Simulation summary

Calculations on hafnium incorporated on the copper sublattice (HfCu) in BaCu2O2 in I41/amd (1 out of 12) with r2SCAN+D3(BJ) yield a substitutional energy of 0.18 eV.
With DFT-HSE06, we obtain for titanium incorporated on the iridium sublattice (TiIr) in IrO2 in Pa-3 (1 out of 16) (remark: doubtful: it includes the strain energy of another functional's geometry) a substitutional energy of -6.98 eV.
Calculations on phosphorus incorporated on the oxygen sublattice (PO) in Ba3SiO in Imma (1 out of 6) with DFT-HSE06 yield a substitutional energy of 4.37 eV.
With DFT-r2SCAN, we obtain for strontium incorporated on the barium sublattice (SrBa) in BaCuSi2P3 in P21/m (1 out of 6) a substitutional energy of 0.43 eV.
Calculations on silver incorporated on the zinc sublattice (AgZn) (next to 4 Al and 8 Zn) in Zn3Al in P4/mmm (1 out of 24) with DFT-PBEsol (remark: doubtful) yield a substitutional energy of -0.19 eV.
Calculations on platinum incorporated on the titanium sublattice (PtTi) in anatase (TiO2) (1 out of 10) with DFT-HSE06 yield a substitutional energy of 9.23 eV.
With DFT-PBEsol, we obtain for boron incorporated on the nitrogen sublattice (BN) (site 1 of 5) in ordered Hf0.75Ti0.25N in C2/m (1 out of 24) a substitutional energy of 2.39 eV.
Calculations on palladium incorporated on the nickel sublattice (PdNi) in NiAlGe in F-43m (1 out of 8) with DFT-PBEsol yield a substitutional energy of -0.05 eV.
With DFT-HSE06, we obtain for copper incorporated on the iron sublattice (CuFe) in Rb2FeSe2O6 in R-3m (1 out of 4) a substitutional energy of 2.12 eV.
With DFT-HSE06, we obtain for nitrogen incorporated on the oxygen sublattice (NO) in K2SO3 in P-3m1 (1 out of 18) (remark: doubtful: it includes the strain energy of another functional's geometry) a substitutional energy of 4.50 eV.
With DFT-r2SCAN, we obtain for Mn substituting for Ni in TiRuNiAl in F-43m (1 in 8) a substitutional energy of 0.11 eV.
With vdW-DF2, we obtain for Sb substituting for Cd (next to 1 Se and 3 Te) in Cd3ZnSeTe3 in Pmm2 (1 in 12) (remark: doubtful: it includes the strain energy of another functional's geometry) a substitutional energy of 1.96 eV.
Calculations on antimony incorporated on the sulfur sublattice (SbS) (next to 3 Cu and 1 Ge) in Cu2GeS3 in Imm2 (1 out of 15) with r2SCAN+SOC (remark: doubtful: it includes the strain energy of another functional's geometry) yield a substitutional energy of 2.06 eV.
Calculations on calcium incorporated on the potassium sublattice (CaK) in KLaO2 in P63/mmc (1 out of 8) with DFT-r2SCAN yield a substitutional energy of 0.51 eV.
With DFT-PBEsol, we obtain for boron incorporated on the carbon sublattice (BC) (next to 1 Cr and 5 Ti) in CrTi3C2N2 in P4mm (1 out of 8) a substitutional energy of 0.92 eV.
With DFT-r2SCAN, we obtain for Gd substituting for Y in ThSi2-type YSi2 in I41/amd (1 in 10) a substitutional energy of 0.01 eV.
Calculations on tin incorporated on the antimony sublattice (SnSb) in CaPt5Sb in P-1 (1 out of 6) with DFT-r2SCAN (remark: doubtful: it includes the strain energy of another functional's geometry) yield a substitutional energy of -0.02 eV.
With DFT-PBEsol, we obtain for osmium incorporated on the ruthenium sublattice (OsRu) (site 2 of 2) in Mg3RuO6 in R-3 (1 out of 4) a substitutional energy of -1.48 eV.
Calculations on Pb substituting for Nb in Nb3Al2C in P4132 (1 in 24) with AM05 (remark: doubtful: it includes the strain energy of another functional's geometry) yield a substitutional energy of 4.39 eV.
With DFT-HSE06, we obtain for B substituting for Ga (site 1 of 3) in Sc2In3Ga3N8 in P3m1 (1 in 12) (remark: doubtful: the cell isn't fully relaxed) a substitutional energy of 1.04 eV.
With DFT-HSE06, we obtain for titanium incorporated on the indium sublattice (TiIn) (site 1 of 4) in In4Al3PAs6 in R3m (1 out of 12) (remark: doubtful: it includes the strain energy of another functional's geometry) a substitutional energy of -0.05 eV.
With r2SCAN+D3(BJ), we obtain for beryllium incorporated on the boron sublattice (BeB) in Li2AlBS4 in I-4 (1 out of 8) a substitutional energy of 0.38 eV.
Calculations on Ta substituting for Mo in A15 Mo3Sn in Pm-3n (1 in 24) with vdW-DF3-opt1 yield a substitutional energy of -0.38 eV.
With DFT-r2SCAN, we obtain for gallium incorporated on the aluminum sublattice (GaAl) in H6AlO4I in C2/c (1 out of 4) a substitutional energy of 3.31 eV.